Computed values

Task: estimate the DFT (r2SCAN) result for AgZnAlSe3 (space group No. 9).
Answer: directional harmonic mean hole mass ⟨1/m_h*⟩⁻¹ 0.959 m_e and relative energy vs. the Cm ordering with 71% heteroatomic pairs -2.123 meV per atom

Task: estimate the rev-vdW-DF2 result for TiMoS2Te2 (space group No. 187) (biaxial ε_∥ = +1.5%, (0001) plane).
Answer: electronic DOS in a window of about ±0.2 eV centered on the Fermi energy 0.661 states/eV per atom, spin polarization P close to the Fermi level 31.52 %, largest on-site spin moment 0.192 Bohr magnetons, E_strain 4.028 meV per atom and mean in-plane stress σ_∥ (positive = tensile) 2.177 GPa

Task: estimate the r2SCAN+D3(BJ) result for TiNbSe2Te2 (space group No. 12).
Answer: density 6.184 g/cm3, average nearest-neighbor distance 2.636 angstrom, a 27.31 angstrom, b 3.583 angstrom, c-axis lattice parameter 6.224 angstrom and conventional-cell β 102.4 deg

Task: estimate the MS0 result for LiAlSiS4 (space group No. 82).
Answer: ΔH_f -1.15 eV/atom

Q: What does AM05 give for TiAg2Al (space group No. 225)?
A: The electronic DOS in a window of about ±0.2 eV centered on the Fermi energy is 0.547 states/eV per atom, the Fermi-surface average of v_F is 4.123 10⁵ m/s, the shear modulus (VRH average) is 39.77 GPa, the Hill-averaged Young's modulus is 108.3 GPa, the elastic tensor component C11 is 144.7 GPa and the elastic tensor component C12 is 124.3 GPa.

Q: What does r2SCAN+D3(BJ) give for Hf2TaSe4Te2 (space group No. 12) (+2.25% [010]/[001] shear strain)?
A: The electronic DOS in a window of about ±0.2 eV centered on the Fermi energy is 0.338 states/eV per atom, the E_strain is 1.297 meV per atom and the shear stress τ is 0.712 GPa.

Task: estimate the DFT-PBEsol result for Li2CAs2 (space group No. 139).
Answer: lowest q = 0 optical phonon frequency ν_opt (minus sign if imaginary) 40.41 1/cm

Q: What does SCAN give for GaAl4Sb5 (space group No. 119)?
A: The volume per atom is 29.3 A^3/atom.

Task: estimate the rev-vdW-DF2 result for VSnS3Se (space group Pm).
Answer: ΔH_f -0.62 eV/atom

Task: estimate the DFT (r2SCAN) result for Nb2Pd4InGa (space group Pmmm).
Answer: ΔH_f -0.41 eV/atom

Task: estimate the DD-r2SCANH result for NaLiRaSnSe4 (space group No. 82) (-2.4% equibiaxial strain in (001), other strain components zero).
Answer: calculated lowest direct band-gap energy E_dir 3.516 eV and median energy of optical transitions 7.093 eV

Q: What does PBE0 give for trisodium hexafluorochromate (Na3CrF6) (space group No. 163)?
A: The largest on-site spin moment is 2.855 Bohr magnetons.